First-principles data

Formula, Space group, System, Method, Result
V3CrPt12, Im-3m, -, SCAN+rVV10, "near-Fermi-level density of states (DOS, window half-width ≈ 0.4 eV) 0.872 states/eV per atom; spin polarisation near the Fermi level 51.56 %; highest spin moment of any atom 3.379 Bohr magnetons"
IrO2, Pa-3, "Cd substituting for Ir, 6.25% Cd", OFR2, "near-Fermi-level density of states (DOS, window half-width ≈ 0.4 eV) 0.611 states/eV per atom"
A15 Ti₃Ir, -, "Ta_Ti, 1 out of 24", HSE12s, "near-Fermi-level density of states (DOS, window half-width ≈ 0.4 eV) 0.919 states/eV per atom"
Mg2Pd8Zn, Cmmm, "Cd substituting for Mg, 1 in 6", PBEsol, "near-Fermi-level density of states (DOS, window half-width ≈ 0.4 eV) 0.747 states/eV per atom"
CaRh₄P₃, P4/mmm, "Fe_Rh, 1 out of 16", HSE06, "near-Fermi-level density of states (DOS, window half-width ≈ 0.4 eV) 0.235 states/eV per atom"
Ni₃In, Pm3̄m, "Cd_In, 1 out of 8", BLYP, "near-Fermi-level density of states (DOS, window half-width ≈ 0.4 eV) 1.117 states/eV per atom; spin polarisation near the Fermi level -31.21 %; net magnetic moment of the simulation cell (spin only) 6.056 Bohr magnetons; highest spin moment of any atom 0.269 Bohr magnetons"
MgAg3ZnGa, P21/m, -, HISS, "near-Fermi-level density of states (DOS, window half-width ≈ 0.4 eV) 0.208 states/eV per atom"
hP12-tungsten diboride, -, "Fe_W, 1 out of 16", HSE06, "near-Fermi-level density of states (DOS, window half-width ≈ 0.4 eV) 0.215 states/eV per atom; spin polarisation near the Fermi level -2.18 %; net magnetic moment of the simulation cell (spin only) 2.936 Bohr magnetons; highest spin moment of any atom 3.110 Bohr magnetons"
Ir₂PdSn₄, R3̄m, "Cd_Sn (6-fold site), 1 out of 16", PBEsol, "near-Fermi-level density of states (DOS, window half-width ≈ 0.4 eV) 0.440 states/eV per atom"
Sc₃RhNi₂Si₃, Amm2, -, LDA, "near-Fermi-level density of states (DOS, window half-width ≈ 0.4 eV) 0.530 states/eV per atom"
Sn₃Si₄C₃, P1, -, r2SCAN, "near-Fermi-level density of states (DOS, window half-width ≈ 0.4 eV) 0.180 states/eV per atom"
BaMgAu2Zn2, C2/m, -, r2SCAN+D3(BJ)-ATM, "near-Fermi-level density of states (DOS, window half-width ≈ 0.4 eV) 0.426 states/eV per atom"
Ti₅Co₆Cu, C2/m, "neutral V_Ti (site 1 of 3), 24 atoms/cell", HSE06, "near-Fermi-level density of states (DOS, window half-width ≈ 0.4 eV) 0.331 states/eV per atom"
NaLiFe2P2, P4mm, "Sb substituting for P (site 2 of 2), 1 in 8", LDA, "near-Fermi-level density of states (DOS, window half-width ≈ 0.4 eV) 0.564 states/eV per atom"
WMoAl₂, P4mm, -, r2SCAN, "near-Fermi-level density of states (DOS, window half-width ≈ 0.4 eV) 0.479 states/eV per atom"
palladium, -, "Pt_Pd, 1 out of 27", WC, "near-Fermi-level density of states (DOS, window half-width ≈ 0.4 eV) 1.786 states/eV per atom"